Calculated properties

Calculations on Pt6Zn2N (Fm-3m, cubic) (with the lattice vectors of Ni6Zn2N) with HISS yield a calculated E_gap of 0.00 eV.

Calculations on YZrN2 (C2/m, monoclinic) with DFT-PBEsol yield a density of states N(E) averaged over approximately EF ± 0.4 eV of 0.242 states/eV per atom and a max. Γ phonon freq. (computed cell) of 544.2 cm⁻¹.

Calculations on HfSSe (C2/m, monoclinic) (with the lattice vectors of PtSSe) with optPBE-vdW (remark: without LO-TO splitting) yield a maximum zone-center phonon frequency (no LO-TO splitting) of 318 cm⁻¹.

Calculations on ScZrCu2 (P4mm, tetragonal) with DFT (r2SCAN) yield a lowest zone-center optical phonon frequency (negative if imaginary) of 131.4 cm⁻¹.